Calculated properties

CuFe3PtNi (Pmm2), at 2.5 GPa / HSE06 / net magnetization: 1.8 Bohr magnetons per atom
AgZnAlSe3 (silver zinc aluminum selenide) (No. 9) / DSH / theoretical energy gap: 2.2 eV
SiSe2 (No. 194) / PBEsol+D3(BJ) / E − E(C2221): 170.5 meV per atom
Ni4AgSn intermetallic (No. 12) / PBEsol / avg. NN distance at the Ag site (12 neighbors): 2.635 angstrom